Computed values

Crystal  Symmetry  Functional  Result
hexagonal Sn₆Fe₆Sc  No. 191  r²SCAN  electrons per atom (filled shells, Sc 3d) 2.1; band centre from the Fermi level (filled shells, Sc 3d) -2.03 eV; electrons per atom (filled shells, Fe 3d) 6.8; band centre from the Fermi level (filled shells, Fe 3d) -2.91 eV; electrons per atom (filled shells, Sn 5s) 1.5; band centre from the Fermi level (filled shells, Sn 5s) -8.11 eV
tetragonal GaGeMoO₆  No. 102  r2SCAN+U  electrons per atom (filled shells, Ga 4s) 0.5; band centre from the valence band top (filled shells, Ga 4s) -6.33 eV; electrons per atom (filled shells, Ga 4p) 0.7; band centre from the valence band top (filled shells, Ga 4p) -4.45 eV; electrons per atom (filled shells, Ge 4s) 0.6; band centre from the valence band top (filled shells, Ge 4s) -8.00 eV
tetragonal ZnVLa₂N  No. 123  r²SCAN  electrons per atom (filled shells, La 5d) 2.3; band centre from the Fermi level (filled shells, La 5d) -1.74 eV; electrons per atom (filled shells, La 4f) 0.2; band centre from the Fermi level (filled shells, La 4f) -1.65 eV; electrons per atom (filled shells, V 3d) 3.6; band centre from the Fermi level (filled shells, V 3d) -1.65 eV
TiPdAs  Pnma  r²SCAN  electrons per atom (filled shells, As 4p) 3.8; band centre from the Fermi level (filled shells, As 4p) -4.81 eV
CdI2-type CoO₂  -  r2SCAN+U+rVV10  electrons per atom (filled shells, Co 3d) 6.9; band centre from the valence band top (filled shells, Co 3d) -3.62 eV; electrons per atom (filled shells, O 2p) 4.8; band centre from the valence band top (filled shells, O 2p) -3.10 eV
tetragonal Mn₅MgS₈  No. 119  r²SCAN  electrons per atom (filled shells, Mn 3d) 5.2; band centre from the Fermi level (filled shells, Mn 3d) -3.41 eV; electrons per atom (filled shells, S 3p) 4.9; band centre from the Fermi level (filled shells, S 3p) -3.44 eV
hexagonal PbAgTb  No. 186  r²SCAN  electrons per atom (filled shells, Pb 6p) 3.3; band centre from the Fermi level (filled shells, Pb 6p) -2.55 eV
monoclinic TiPbO₃  No. 12  r2SCAN+rVV10  electrons per atom (filled shells, Pb 6s) 1.8; band centre from the valence band top (filled shells, Pb 6s) -5.79 eV; electrons per atom (filled shells, Pb 6p) 1.0; band centre from the valence band top (filled shells, Pb 6p) -3.43 eV; electrons per atom (filled shells, Ti 3d) 1.9; band centre from the valence band top (filled shells, Ti 3d) -3.72 eV
monoclinic PaAu₂Rb₂Te₄  No. 12  r2SCAN+rVV10  electrons per atom (filled shells, Rb 4p) 6.0; band centre from the valence band top (filled shells, Rb 4p) -11.89 eV; electrons per atom (filled shells, Au 5d) 9.7; band centre from the valence band top (filled shells, Au 5d) -4.59 eV; electrons per atom (filled shells, Pa 6d) 2.7; electrons per atom (filled shells, Pa 5f) 1.9
CuCo3(PO4)4  Pm  r2SCAN+U  electrons per atom (filled shells, O 2p) 5.0; band centre from the valence band top (filled shells, O 2p) -3.13 eV
orthorhombic Sn₄Sr₃RaO₁₂  No. 38  r²SCAN  electrons per atom (filled shells, Sn 5s) 0.6; band centre from the valence band top (filled shells, Sn 5s) -6.57 eV; electrons per atom (filled shells, Sn 5p) 0.9; band centre from the valence band top (filled shells, Sn 5p) -3.72 eV; electrons per atom (filled shells, O 2p) 5.2; band centre from the valence band top (filled shells, O 2p) -1.68 eV
orthorhombic IrSr₆Ba₃  No. 63  r²SCAN  electrons per atom (filled shells, Ba 5p) 6.0; band centre from the Fermi level (filled shells, Ba 5p) -14.58 eV; electrons per atom (filled shells, Ir 5d) 8.9; band centre from the Fermi level (filled shells, Ir 5d) -1.82 eV
triclinic VSc₂MgO₆  No. 1  r2SCAN+U  electrons per atom (filled shells, Sc 3d) 1.2; band centre from the valence band top (filled shells, Sc 3d) -3.96 eV; electrons per atom (filled shells, V 3d) 2.9; band centre from the valence band top (filled shells, V 3d) -3.58 eV; electrons per atom (filled shells, O 2p) 5.0; band centre from the valence band top (filled shells, O 2p) -3.46 eV
hexagonal Rh₃SmSi₂  No. 191  r²SCAN  electrons per atom (filled shells, Sm 5d) 2.0; band centre from the Fermi level (filled shells, Sm 5d) -2.88 eV; electrons per atom (filled shells, Rh 4d) 8.4; band centre from the Fermi level (filled shells, Rh 4d) -3.17 eV; electrons per atom (filled shells, Si 3p) 2.7; band centre from the Fermi level (filled shells, Si 3p) -4.29 eV
hexagonal SnGaBa  No. 187  r²SCAN  electrons per atom (filled shells, Sn 5s) 1.3; band centre from the Fermi level (filled shells, Sn 5s) -7.95 eV; electrons per atom (filled shells, Sn 5p) 3.2; band centre from the Fermi level (filled shells, Sn 5p) -2.71 eV
monoclinic CrH₂Cl₆  No. 15  r2SCAN+U+rVV10  electrons per atom (filled shells, Cr 3d) 4.5; band centre from the valence band top (filled shells, Cr 3d) -2.90 eV; electrons per atom (filled shells, H 1s) 0.4; band centre from the valence band top (filled shells, H 1s) -5.25 eV; electrons per atom (filled shells, Cl 3p) 5.3; band centre from the valence band top (filled shells, Cl 3p) -2.12 eV
tetragonal WMnMgO₆  No. 102  r2SCAN+U  electrons per atom (filled shells, Mn 3d) 4.7; band centre from the valence band top (filled shells, Mn 3d) -4.34 eV; electrons per atom (filled shells, W 5d) 2.9; band centre from the valence band top (filled shells, W 5d) -4.80 eV; electrons per atom (filled shells, O 2p) 5.0; band centre from the valence band top (filled shells, O 2p) -3.06 eV
hexagonal AlCuHf  No. 189  r²SCAN  electrons per atom (filled shells, Hf 5d) 3.1; band centre from the Fermi level (filled shells, Hf 5d) -2.39 eV; electrons per atom (filled shells, Cu 3d) 9.6; band centre from the Fermi level (filled shells, Cu 3d) -4.05 eV; electrons per atom (filled shells, Al 3p) 2.6; band centre from the Fermi level (filled shells, Al 3p) -3.39 eV
cubic CuCoZr₂  No. 225  r²SCAN  electrons per atom (filled shells, Zr 4d) 3.2; band centre from the Fermi level (filled shells, Zr 4d) -2.21 eV; electrons per atom (filled shells, Co 3d) 7.7; band centre from the Fermi level (filled shells, Co 3d) -2.48 eV; electrons per atom (filled shells, Cu 3d) 9.6; band centre from the Fermi level (filled shells, Cu 3d) -3.49 eV
CsK3Cd2Sn2  Pm  r²SCAN  electrons per atom (filled shells, Cs 5p) 6.0; band centre from the valence band top (filled shells, Cs 5p) -9.91 eV; electrons per atom (filled shells, K 3p) 6.0; band centre from the valence band top (filled shells, K 3p) -15.39 eV; electrons per atom (filled shells, Cd 4d) 10; band centre from the valence band top (filled shells, Cd 4d) -8.90 eV
cubic CuRhHfSc  No. 216  r²SCAN  electrons per atom (filled shells, Cu 3d) 9.7; band centre from the Fermi level (filled shells, Cu 3d) -3.51 eV
Ta3RhAl2C  Fd-3m  r²SCAN  electrons per atom (filled shells, C 2p) 3.3; band centre from the Fermi level (filled shells, C 2p) -4.85 eV
monoclinic In₂Au₂Ag₃  No. 12  r²SCAN  electrons per atom (filled shells, Ag 4d) 9.8; band centre from the Fermi level (filled shells, Ag 4d) -4.90 eV; electrons per atom (filled shells, Au 5d) 9.7; band centre from the Fermi level (filled shells, Au 5d) -4.76 eV; electrons per atom (filled shells, In 5s) 1.3; band centre from the Fermi level (filled shells, In 5s) -5.76 eV
V7Mo  R-3m  r²SCAN  electrons per atom (filled shells, V 3d) 4.0; band centre from the Fermi level (filled shells, V 3d) -1.40 eV; electrons per atom (filled shells, Mo 4d) 5.5; band centre from the Fermi level (filled shells, Mo 4d) -2.28 eV
monoclinic PdNi₃Ti₃As₄  No. 6  r²SCAN  electrons per atom (filled shells, Ti 3d) 3.0; band centre from the Fermi level (filled shells, Ti 3d) -2.38 eV; electrons per atom (filled shells, Ni 3d) 8.9; band centre from the Fermi level (filled shells, Ni 3d) -2.33 eV; electrons per atom (filled shells, Pd 4d) 9.2; band centre from the Fermi level (filled shells, Pd 4d) -3.94 eV
tetragonal Ga₂AgIr₂  No. 127  r²SCAN  electrons per atom (filled shells, Ga 4p) 2.2; band centre from the Fermi level (filled shells, Ga 4p) -4.10 eV
trigonal Zn₁₂Au₇La₂  No. 147  r²SCAN  electrons per atom (filled shells, La 5d) 2.6; band centre from the Fermi level (filled shells, La 5d) -2.49 eV; electrons per atom (filled shells, La 4f) 0.2; band centre from the Fermi level (filled shells, La 4f) -1.96 eV; electrons per atom (filled shells, Au 5d) 9.7; band centre from the Fermi level (filled shells, Au 5d) -5.10 eV
monoclinic ZnAgSb  No. 12  r²SCAN  electrons per atom (filled shells, Sb 5p) 4.2; band centre from the Fermi level (filled shells, Sb 5p) -3.02 eV
monoclinic SnCa₂N  No. 11  r²SCAN  electrons per atom (filled shells, Sn 5s) 1.7; band centre from the Fermi level (filled shells, Sn 5s) -6.58 eV; electrons per atom (filled shells, Sn 5p) 2.9; band centre from the Fermi level (filled shells, Sn 5p) -1.66 eV; electrons per atom (filled shells, N 2p) 4.9; band centre from the Fermi level (filled shells, N 2p) -1.07 eV
triclinic Ni₃As₂O₈  No. 2  r2SCAN+U  electrons per atom (filled shells, Ni 3d) 8.2; band centre from the valence band top (filled shells, Ni 3d) -2.60 eV; electrons per atom (filled shells, As 4s) 0.6; band centre from the valence band top (filled shells, As 4s) -9.11 eV; electrons per atom (filled shells, As 4p) 1.2; band centre from the valence band top (filled shells, As 4p) -5.34 eV
tetragonal HfMn₂Se₄  No. 91  r²SCAN  electrons per atom (filled shells, Mn 3d) 5.3; band centre from the valence band top (filled shells, Mn 3d) -3.10 eV; electrons per atom (filled shells, Hf 5d) 2.6; electrons per atom (filled shells, Se 4p) 4.9; band centre from the valence band top (filled shells, Se 4p) -3.07 eV
hexagonal IrNiZr  No. 194  r²SCAN  electrons per atom (filled shells, Zr 4d) 3.1; band centre from the Fermi level (filled shells, Zr 4d) -3.08 eV; electrons per atom (filled shells, Ni 3d) 8.9; band centre from the Fermi level (filled shells, Ni 3d) -1.98 eV; electrons per atom (filled shells, Ir 5d) 8.0; band centre from the Fermi level (filled shells, Ir 5d) -3.09 eV